Calculated properties

At the HSE06 level, Cd on Al's site in alpha-Al2O3 in R-3c (charge +1, spin 1, about C3 symmetry, nucleus: Cd with 6 O at 2.04 to 2.15 Å, part of the defect, 2.15 Å from the atom with the most spin) shows a net spin on the atom (in its Voronoi cell) of 0.236 electrons, a net s spin on the atom (in its PAW sphere) of -0.038 electrons, a net p spin on the atom (in its PAW sphere) of -0.042 electrons, a net d spin on the atom (in its PAW sphere) of 0.302 electrons and a net f spin on the atom (in its PAW sphere) of 0.002 electrons.

According to r2SCAN+rVV10, the reaction Y-O + NH3 → Y-NH2 + H-O of one molecule with one Y-O bond in Y2O3 in non-crystalline form (attack at the Y of one YO6 unit, on a typical 2.44 Å bond whose leaving O is shared by 4 Y at 100°, 106° and 142° to it) (remark: a learned potential made the glass; other bonds change too; counted from a lower form of the glass) has a zero-point correction to the energy of the molecule beside the bond before it reacts (relative to the free gas and the empty glass) of 0.10 eV.

At the PBEsol on HSE06 geometries level, a Si dangling bond (backed by two Si and one O) with added OH (charge 0; 0.4 Å into the amorphous HfO2 from the interface; nearest its centre are O at 0.5 Å, H at 1.0 Å and Si at 1.3 Å) in a stack of HfO2 on (001) silicon (remark: atoms' shifts narrowly missed their lab check; one small model of the interface) shows an initial-state Si 2p binding-energy shift caused by the defect (one atom 4.0 Å from the defect's centre) of 0.01 eV, an initial-state O 1s binding-energy shift caused by the defect (one atom 4.1 Å from the defect's centre) of -0.36 eV, an initial-state Hf 4f binding-energy shift caused by the defect (one atom 4.2 Å from the defect's centre) of 0.08 eV, an initial-state O 1s binding-energy shift caused by the defect (one atom 4.5 Å from the defect's centre) of 0.05 eV, an initial-state Si 2p binding-energy shift caused by the defect (one atom 4.6 Å from the defect's centre) of -0.05 eV and an initial-state Si 2p binding-energy shift caused by the defect (one atom 4.9 Å from the defect's centre) of -0.02 eV.

According to r²SCAN, a Ga atom (bonded to 4 O; to 5 O without the defect; 3.38 Å from the defect) at an O vacancy (charge +2; the missing O was bonded to 1 Ga and 2 Zn; nearest metals Zn at 2.3 Å, Zn at 2.4 Å, Zn at 2.9 Å, Ga at 3.0 Å and Ga at 3.1 Å) in amorphous In-Ga-Zn oxide (In:Ga:Zn = 1:3:6) (remark: not checked against measurements; a learned potential made the glass; includes a lasting rearrangement of the glass; without the cell's charged background, about 0.2 eV higher per unit of positive charge; with the core hole its sign may differ) has an initial-state Ga 1s binding-energy shift (relative to its element's mean in the defect-free film) of 0.38 eV and an initial-state Ga 1s binding-energy shift (relative to the same atom without the defect) of 0.31 eV.

At the TASK on r2SCAN geometries level, 4H-SiC (space group P6₃mc) in which Be replaces 2.78% of the C atoms (1.3×10²¹ cm⁻³) (neutral dopant in a periodic supercell, quasi-cubic site with 4 Si neighbors, undoped r2SCAN lattice parameters, 3m site symmetry, without SOC) (remark: not checked against measurements; another form is close in energy, and other methods may prefer it; one dopant per cell can't show mixed charge states) shows a number of free carriers per dopant in the host's bands of 0.00.

At the HSE06 level, Ni on Si's site in 3C-SiC in F-43m (3C polytype, charge -1, spin 3/2, about Td symmetry, nucleus: Si with 4 C at 1.88 to 1.89 Å, 6.16 Å from the atom with the most spin, mean of 12 alike) (remark: the isotropic part lacks core polarization) shows a principal ²⁹Si hyperfine value (smallest in size) of -0.20 MHz, a principal ²⁹Si hyperfine value (middle in size) of -0.24 MHz and a principal ²⁹Si hyperfine value (largest in size) of -0.69 MHz.

At the PBEsol on HSE06 geometries level, the Sc_Al–Vac_Al pair in wurtzite AlN (charge -1, spin 1, about Cs symmetry, nucleus: Sc with 5 N at 1.96 to 2.73 Å, part of the defect, 4.32 Å from the atom with the most spin) shows a net spin on the atom (in its Voronoi cell) of 0.014 electrons.

At the rev-vdW-DF2 level, Fe_2 supported on CH3-passivated Si(111), every top-layer Si atom capped by a single CH3 (most stable configuration found, no reaction with the surface) (remark: the same calculation in r2SCAN+rVV10 missed its lab check; an atom lies within the surface; the lowest form lies wholly beneath the top layer; the flat form isn't level) shows an energy per atom relative to the bulk metal of 1.58 eV and a binding energy per atom against free atoms (positive if bound) of 3.45 eV.